Calculated properties

crystal	symmetry	method	energy relative to the composition-weighted average of ZnSiP2 and ZnSiAs2 in their I-42d forms [meV atom⁻¹]
As1 P1 Si1 Zn1	I212121	MS-B86bl	9.045